Calculated properties

Formula; Symmetry; Case; Theory; Result
intermetallic Pd₃Cu₅; Cmmm; [001] axis strained uniaxially by +1.6%; r2SCAN; "distance from palladium to the furthest atom in its first coordination sphere 2.790 Å; mean transverse normal strain -0.692 %"
Pd4Au; Immm; +1.5% biaxial strain in the (010) plane; r2SCAN; "distance from palladium to the furthest atom in its first coordination sphere 2.935 Å; (010) out-of-plane strain -2.562 %"
iridium palladium oxide (IrPdO₄); Cmmm; (001) biaxial strain, ε = +0.75%; r2SCAN; "distance from palladium to the furthest atom in its first coordination sphere 2.040 Å; (001) out-of-plane strain -0.551 %"
intermetallic V₂Pd₈NiRu; C2/m; [010] axis strained uniaxially by +0.8%; r2SCAN; "distance from palladium to the furthest atom in its first coordination sphere 2.789 Å; mean transverse normal strain -0.271 %"